HSE run on Ga4In7Sr3 [No. 2], mercury atom occupying an indium lattice site (HgIn) (5-fold site), 1 in every 14 substituted finished: electronic density of states near the Fermi level (within about 0.4 eV) = 0.323 states/eV per atom
r²SCAN run on Sn4Ag3 [No. 2], gold atom occupying a silver lattice site (AuAg) (10-fold site), 1 in every 15 substituted finished: electronic density of states near the Fermi level (within about 0.4 eV) = 0.362 states/eV per atom
r²SCAN run on Ti15GdC16 [No. 229] finished: electronic density of states near the Fermi level (within about 0.4 eV) = 0.157 states/eV per atom, spin polarization P close to the Fermi level = 0.92 %, highest spin moment of any atom = 6.841 μB
HSE run on PdLi2Sb [No. 216], neutral antisite palladium on the lithium sublattice (PdLi) (next to 4 Li and 4 Pd), periodic cell with 32 atoms finished: electronic density of states near the Fermi level (within about 0.4 eV) = 0.278 states/eV per atom
HSE03 run on Ni5Pt7 [No. 10], neutral antisite nickel on the platinum sublattice (NiPt) (next to 7 Ni and 5 Pt), periodic cell with 24 atoms finished: electronic density of states near the Fermi level (within about 0.4 eV) = 0.444 states/eV per atom, spin polarization P close to the Fermi level = -18.60 %, net μ_spin per cell = 15.82 μB, highest spin moment of any atom = 1.331 μB
LDA run on 1T-SiTe2 [P-3m1] (remark: doubtful) finished: electronic density of states near the Fermi level (within about 0.4 eV) = 0.417 states/eV per atom
HSE run on Ga2PdPt3Y2 [No. 156], neutral gallium self-interstitial (Ga(i)), periodic cell with 32 atoms finished: electronic density of states near the Fermi level (within about 0.4 eV) = 0.379 states/eV per atom
rev-vdW-DF2 run on BiPt2Se3 [No. 166], tin atom occupying a bismuth lattice site (SnBi), 1 in every 4 substituted finished: electronic density of states near the Fermi level (within about 0.4 eV) = 0.421 states/eV per atom
HISS run on MoWGeSi3 [No. 63] finished: electronic density of states near the Fermi level (within about 0.4 eV) = 0.059 states/eV per atom
GGA-PBEsol run on RuRbCsCl4Br2 [No. 119] finished: electronic density of states near the Fermi level (within about 0.4 eV) = 0.454 states/eV per atom, spin polarization P close to the Fermi level = -88.23 %, Voigt–Reuss–Hill shear modulus = 6.53 GPa, modulus of elasticity (Hill average) = 16.73 GPa, maximum phonon frequency at Γ (simulation cell) = 321.1 cm^-1, highest spin moment of any atom = 1.303 μB
MVS run on Zn2Ag10Ba [No. 2] finished: electronic density of states near the Fermi level (within about 0.4 eV) = 0.328 states/eV per atom
HSE run on Bi3Yb4 [No. 220], neutral carbon at an interstitial site (C(i)), periodic cell with 28 atoms finished: electronic density of states near the Fermi level (within about 0.4 eV) = 0.596 states/eV per atom
vdW-DF-cx run on LaCr6S8 [R-3] finished: electronic density of states near the Fermi level (within about 0.4 eV) = 0.452 states/eV per atom
HSE run on WPt6Cu [P4/mmm], Ga substituting for Pt (next to 4 Cu and 8 Pt), 1 in 24 finished: electronic density of states near the Fermi level (within about 0.4 eV) = 0.359 states/eV per atom
r²SCAN run on W7Ti [No. 123], hafnium atom occupying a titanium lattice site (HfTi), 1 in every 4 substituted finished: electronic density of states near the Fermi level (within about 0.4 eV) = 0.407 states/eV per atom
HSE run on InGe [No. 123] finished: electronic density of states near the Fermi level (within about 0.4 eV) = 0.419 states/eV per atom
rVV10 run on ZnTi [No. 123], tantalum atom occupying a titanium lattice site (TaTi), 1 in every 16 substituted finished: electronic density of states near the Fermi level (within about 0.4 eV) = 0.988 states/eV per atom
r²SCAN run on NiCoIr6 [No. 12], neutral vacant iridium site (VIr) (next to 3 Co, 8 Ir and 1 Ni), periodic cell with 32 atoms finished: electronic density of states near the Fermi level (within about 0.4 eV) = 0.987 states/eV per atom, spin polarization P close to the Fermi level = -14.22 %, net μ_spin per cell = 15.07 μB, highest spin moment of any atom = 2.100 μB
GGA-PBEsol run on Ni7PdGe2Si6 [No. 6], neutral vacant nickel site (VNi) (next to 4 Ni and 6 Si), periodic cell with 32 atoms finished: electronic density of states near the Fermi level (within about 0.4 eV) = 0.311 states/eV per atom
r²SCAN run on Sn2InNi3 [No. 191] finished: electronic density of states near the Fermi level (within about 0.4 eV) = 0.413 states/eV per atom
HSE run on Al3RhRu2 [No. 123], silver atom occupying a rhodium lattice site (AgRh), 1 in every 4 substituted finished: electronic density of states near the Fermi level (within about 0.4 eV) = 0.307 states/eV per atom
optB88-vdW run on SnAu4SiSb2 [No. 74] finished: electronic density of states near the Fermi level (within about 0.4 eV) = 0.407 states/eV per atom
HSE run on Y2Ag2MgGa2 [C2/m] finished: electronic density of states near the Fermi level (within about 0.4 eV) = 0.453 states/eV per atom, alloy formation enthalpy from the C2/m parent compounds Y2Ag2Ga3 and Y2Ag2Mg3 = -20.97 meV per atom
GGA-PBEsol run on GaCu8Ge2 [No. 71] finished: electronic density of states near the Fermi level (within about 0.4 eV) = 0.273 states/eV per atom
vdW-DF3-opt1 run on InY2La [No. 119], neutral vacant indium site (VIn), periodic cell with 36 atoms finished: electronic density of states near the Fermi level (within about 0.4 eV) = 1.268 states/eV per atom
r²SCAN run on BiPdMg2 [No. 123], neutral antisite palladium on the magnesium sublattice (PdMg), periodic cell with 32 atoms finished: electronic density of states near the Fermi level (within about 0.4 eV) = 0.323 states/eV per atom
GGA-PBEsol run on La3TiSb5 [P63/mcm], Zr substituting for Ti, 1 in 4 finished: electronic density of states near the Fermi level (within about 0.4 eV) = 0.369 states/eV per atom
GGA-PBEsol run on Pd3Ni3C2 [No. 5] finished: electronic density of states near the Fermi level (within about 0.4 eV) = 0.517 states/eV per atom, alloy formation enthalpy from the R-3c parent compounds Ni3C and Pd3C = 44.64 meV per atom
WC run on Ru7Hf4Si6 [No. 229] finished: electronic density of states near the Fermi level (within about 0.4 eV) = 0.646 states/eV per atom
LDA run on hexagonal SnPt, tungsten atom occupying a platinum lattice site (WPt), 1 in every 16 substituted finished: electronic density of states near the Fermi level (within about 0.4 eV) = 0.421 states/eV per atom
GGA-PBEsol run on Zn6Cu5Pt [No. 71], neutral vacant copper site (VCu) (site 3 of 3), periodic cell with 36 atoms finished: electronic density of states near the Fermi level (within about 0.4 eV) = 0.281 states/eV per atom
rVV10 run on Zr2Br3Cl3 [No. 189] finished: electronic density of states near the Fermi level (within about 0.4 eV) = 0.676 states/eV per atom